Simulation summary

Formula, Symmetry, Method, Volume per atom [Å³/atom]
Hf2 Se5, R-3m, r²SCAN+rVV10, 25
F5 In1 Pd1, C222_1, r²SCAN, 14
Sc1 Te3 Y1, Fddd, r²SCAN+rVV10, 32
Be1 Ga2 Te2, P3m1, r²SCAN+rVV10, 25
Bi5 Ta3, P4/mmm, r²SCAN+rVV10, 27
Si3 Ti2 Y2, R-3m, r²SCAN, 22
Ca2ZrO3, P21/m, r²SCAN, 13
Cu1 Hf1 O5 Sn1, Cmc2_1, r²SCAN+rVV10, 12